Calculated properties

r2SCAN+rVV10 run on K₈O₆Pa (R3̄) finished: mean atomic volume = 26.3 Å³/atom
r²SCAN run on MgPd₄Y₃ (P4/mmm) finished: imaginary part of the dielectric constant due to interband transitions at 3 eV = 5.3, imaginary part of the dielectric constant due to interband transitions at 5 eV = 6.8